Computed values

| Compound | Case | Method | Remark | Result |
|---|---|---|---|---|
| gaseous VCl2 | name: vanadium dichloride | binary-encounter-Bethe (BEB) theory on G0W0 levels//ωB97X-D3(BJ) | not checked against measurements | peak total electron-impact ionization cross section 10.6 Å²; electron energy at the peak of the ionization cross section 72 eV |
| Pt(MeCp)Me3 adsorbed on bare Ni (111) | undissociated, 1.20 molecules/nm² | r²SCAN+rVV10 | partly dissociated, with a bond stretched by over 18% | shortest bond from adsorbate Pt to surface Ni 2.45 Å; shortest bond from adsorbate C to surface Ni 1.96 Å; shortest bond from adsorbate H to surface Ni 1.82 Å; largest change in Pt-C bond length on adsorption 2.095 Å; largest change in C-C bond length on adsorption 0.082 Å; largest change in C-H bond length on adsorption 0.062 Å |
| reaction Si3H8* → SiH3SiH2* + SiH3* on Si-terminated PtSi(011) (axes b < a < c) precovered with 5.1 F per nm² | in-plane cell area 1.58 nm² | optB88-vdW//rev-vdW-DF2 | the same calculation in rev-vdW-DF2 missed its lab check on clean surfaces' barriers; the barrier may be too high, as the path starts above the reactants' lowest state; the surface itself rearranges; the layer rearranges into a higher form than its reference, and a lower one may exist | reverse activation barrier from the separately adsorbed products 3.63 eV; energy of the transition state relative to the gas-phase reactant 2.68 eV |
| the reaction SiF2I* → SiFI* + F* on Si-terminated Mo5Si3(110) | - | harmonic transition-state theory on rev-vdW-DF2 | this method missed its lab check on barriers | log10 of the forward rate constant in s⁻¹ (200 °C) 6.4; log10 of the forward rate constant in s⁻¹ (300 °C) 7.5; log10 of the forward rate constant in s⁻¹ (400 °C) 8.3; log10 of the backward rate constant in s⁻¹ (300 °C, per site at unit coverages) 7.8 |